Task: estimate the r2SCAN+rVV10 result for C11H20Cl2GeN2 (Cc).
Answer: average Bader volume of N 10.6 Å^3, average Bader volume of H 6.5 Å^3, average Bader volume of Ge 23.3 Å^3, average Bader volume of C 9.2 Å^3 and average Bader volume of Cl 33.0 Å^3

Q: What does r2SCAN+rVV10 give for Sr2InS4 (P-1)?
A: The bulk elastic modulus is 41 GPa.

Task: estimate the GW (G0W0 from HSE06) result for CaGa2As2 (R-3m).
Answer: calculated E_gap 0.70 eV

Task: estimate the r2SCAN result for TiAu6In2 (C2/m).
Answer: total DOS at the Fermi energy calculated with SOC 0.40 per eV per atom

Q: What does r2SCAN give for YPtIn (P-62m)?
A: The λ_dip (reflectance) is 410 nm and the reflectance at the dip minimum is 42 %.

Q: What does r2SCAN give for Pd7Te3 (C2/m)?
A: The occupation n_4d per Pd atom is 9.3, the occupied Pd 4d band center relative to the Fermi level is -2.71 eV, the occupation n_5s per Te atom is 1.8, the occupied Te 5s band center relative to the Fermi level is -12.20 eV, the occupation n_5p per Te atom is 4.0 and the occupied Te 5p band center relative to the Fermi level is -4.67 eV.

Q: What does r2SCAN give for V4GaSiC2 (P-6m2)?
A: The bare conduction-electron plasma energy Ep is 3.67 eV, the smallest principal Drude plasma energy ħω_p is 1.67 eV, the energy of the lowest plasmon mode is 18.96 eV, the solar absorptance of an opaque sample is 46 %, the visible light transmittance of a 10 nm film is 26 % and the hyperbolic bandwidth is 0.00 eV.

Q: What does r2SCAN+U+rVV10 give for ordered Cs0.5Li0.5FeI4 (P-3)?
A: The largest sphere-integrated spin magnetic moment is 3.82 μ_B.

Q: What does r2SCAN+U give for NiAlTeO6 (P4_2nm)?
A: The hole eff. mass (ab plane) is 1.6 m_e and the effective mass of holes in the c direction is 3.9 m_e.

Q: What does r2SCAN give for SrTiN2 (P4/nmm)?
A: The principal component of the electric field gradient at the strontium site is 4.70 ×10²¹ V/m², the Sr-site field-gradient asymmetry parameter is 0.00, the Sr quadrupolar coupling constant CQ (absolute value) is 34.7 MHz, the max. NQR freq. (Sr) is 5.78 MHz, the principal component of the electric field gradient at the titanium site is 0.61 ×10²¹ V/m² and the Ti-site field-gradient asymmetry parameter is 0.00.

Q: What does r2SCAN give for W2Ir3Zn (P4/mmm)?
A: The total DOS at the Fermi energy calculated with SOC is 0.45 per eV per atom and the atomization energy per atom with SOC is 6.28 eV/atom.

Q: What does HSE06 give for VFe3Al2 (Cmmm)?
A: The calculated E_gap is 0.00 eV.

Q: What does r2SCAN+rVV10 give for RbAcSnS4 (P2_1/m)?
A: The cell volume per atom is 30.0 A^3/atom.

Task: estimate the r2SCAN result for TaPt9Zn2 (P4/mmm).
Answer: minimum platinum–zinc bond distance d_min 2.71 Å, dNN(Pt–Pt) 2.76 Å and minimum tantalum–platinum bond distance d_min 2.76 Å

Q: What does r2SCAN+rVV10 give for CaIn2Se4 (Cccm)?
A: The average Bader volume of Ca is 15.0 Å^3, the average Bader volume of In is 18.9 Å^3 and the average Bader volume of Se is 34.0 Å^3.

Q: What does r2SCAN+U+rVV10 give for NaCuPuCl6 (P-31c)?
A: The Cu quadrupolar coupling constant CQ (absolute value) is 6.12 MHz, the max. NQR freq. (Cu) is 3.32 MHz, the principal component of the electric field gradient at the chlorine site is -6.05 ×10²¹ V/m², the Cl-site field-gradient asymmetry parameter is 0.48, the Cl quadrupolar coupling constant CQ (absolute value) is 12.0 MHz and the max. NQR freq. (Cl) is 6.20 MHz.